formula, space group, system, method, remark, surface energy γ [J m⁻²]
Ti₂Ni₂AlBi, "I4̄2d, tetragonal", "(110) surface plane, 10.3 Å film", DFT-PBEsol, -, 1.87
Zn₅Se₂Te₃, "Imm2, orthorhombic", "(100) surface plane, 4.2 Å film", hybrid DFT (HSE06), -, 0.22
TaTi₂Si₃, "P2/m, monoclinic", "(100) surface plane, 11.2 Å film", r2SCAN+SOC, -, 1.79
C54 TiSi₂, "Fddd, orthorhombic", "(110) surface plane, 8.2 Å film", hybrid DFT (HSE06), doubtful: it includes the strain energy of another functional's geometry, 2.40
LaLu₂AlO₆, "Pmn2₁, orthorhombic", "(110) surface plane, 9.3 Å film", DFT-PBEsol, -, 0.69
Co₆Ni₃Cu, "Amm2, orthorhombic", "(010) surface plane, 12.3 Å film", EAM (force field), -, 2.19
FePt2Ni2, R3m, "(11-20) surface, 8.0 Å film", EAM (force field), -, 2.50
Ta₂NbWC₄, "P4mm, tetragonal", "(110) surface plane, 6.6 Å film", hybrid DFT (HSE06), doubtful: it includes the strain energy of another functional's geometry, 1.58
MoPt3Pd3, P63/m, "(0001) surface, 11.2 Å film", PET-OMAD-S (machine-learned potential), -, 1.85
NbV5, P-3m1, "(10-10) surface, 3.7 Å film", DFT-PBEsol, -, 2.86
KNCO, "R3m, rhombohedral", "(112̄0) surface plane, 10.4 Å film", DFT-PBEsol, -, 0.17
Co2PtNiAl2, P4mm, "(110) surface, 3.9 Å film", MACE-MPA-0 (machine-learned potential), -, 1.87
MgHf₄N₅, "I4/m, tetragonal", "(001) surface plane, 8.9 Å film", HSE12s, doubtful: it includes the strain energy of another functional's geometry, 1.59
Hf₃Ir₃GaGe₂, "P6̄2m, hexagonal", "(101̄0) surface plane, 11.3 Å film", DFT-PBEsol, -, 2.65
ZrTaC₂, "Pmmn, orthorhombic", "(010) surface plane, 9.1 Å film", r2SCAN+rVV10, doubtful: it includes the strain energy of another functional's geometry, 1.81
LaRuIn, "P6̄2m, hexagonal", "(101̄0) surface plane, 19.3 Å film", HISS, doubtful: it includes the strain energy of another functional's geometry, 0.87
CaIrGaSn, "Cmc2₁, orthorhombic", "(010) surface plane, 10.5 Å film", HSEsol+SOC, doubtful: it includes the strain energy of another functional's geometry, 0.88
Y₃Sc₂, "C2/c, monoclinic", "(001) surface plane, 12.4 Å film", DFT (r2SCAN), -, 1.26
HfAuIn, "P6̄m2, hexagonal", "(112̄0) surface plane, 4.7 Å film", DFT (r2SCAN), -, 1.12
Al₂B₂P₃As, "P3m1, trigonal", "(112̄0) surface plane, 8.8 Å film", DFT-PBEsol, -, 0.37
AgBO₂, "I4̄2d, tetragonal", "(110) surface plane, 11.5 Å film", revTPSS, doubtful: it includes the strain energy of another functional's geometry, 0.39
Zr₂ZnIn, "Pmmm, orthorhombic", "(110) surface plane, 9.9 Å film", WC, -, 1.68
Sr₂PdAg, "P2₁/m, monoclinic", "(010) surface plane, 6.9 Å film", PET-OMat-S (machine-learned potential), -, 0.54
SrAl₂As₂, "P6₃/mmc, hexagonal", "(112̄0) surface plane, 4.0 Å film", DFT (LDA), doubtful: it includes the strain energy of another functional's geometry, 0.72
Pd₂Au₅Ag₂, "C2/m, monoclinic", "(001) surface plane, 8.1 Å film", PET-OMAD-S (machine-learned potential), -, 1.34
V2Ti2O7, P-1, "(010) surface, 10.0 Å film", DFT (r2SCAN), -, 1.01
Ti₂Pd₂GaBi, "I4̄2d, tetragonal", "(110) surface plane, 8.6 Å film", optB88-vdW, doubtful: it includes the strain energy of another functional's geometry, 1.51
WCo₂Pt, "I4̄m2, tetragonal", "(100) surface plane, 3.7 Å film", DFT (LDA), doubtful: it includes the strain energy of another functional's geometry, 3.52
La4Cu2O, I4/mmm, "(100) surface, 4.9 Å film", hybrid DFT (HSE06), doubtful: it includes the strain energy of another functional's geometry, 0.84
MgPb₂Sn₂S₅, "R3m, rhombohedral", "(112̄0) surface plane, 4.0 Å film", DFT (r2SCAN), -, 0.12
NiAuSn₂, "Pmmn, orthorhombic", "(100) surface plane, 7.7 Å film", SevenNet-l3i5 (machine-learned potential), -, 0.55
MgY2GeO6, R-3, "(11-20) surface, 10.8 Å film", HISS, doubtful: it includes the strain energy of another functional's geometry, 1.25